DFT results

According to HSE06, B$_\text{C}$–F$_\text{i}$ in 4H-carborundum (P6$_{3}$mc) (4H polytype, charge -1, spin 1/2, on the quasi-cubic site of C, about Cs symmetry, nucleus: C with 4 Si at 1.87 to 1.89 Å, 3.02 Å from the atom with the most spin, mean of 2 alike) (remark: this charge is never the stable one) has a principal ¹³C hyperfine value (smallest in size) of 8.33 MHz, a principal ¹³C hyperfine value (middle in size) of 8.40 MHz, a principal ¹³C hyperfine value (largest in size) of 18.6 MHz and a core-polarization part of the isotropic ¹³C hyperfine coupling of -3.22 MHz.
At the HSE06 level, a Co$_\text{C}$ center in diamond (carbon) (charge 0, spin 1/2, about C2v symmetry, nucleus: C with 4 C at 1.53 to 1.55 Å, 3.84 Å from the atom with the most spin, mean of 4 alike) shows a principal ¹³C hyperfine value (smallest in size) of 6.51 MHz, a principal ¹³C hyperfine value (middle in size) of 6.73 MHz, a principal ¹³C hyperfine value (largest in size) of 9.86 MHz and a core-polarization part of the isotropic ¹³C hyperfine coupling of -0.87 MHz.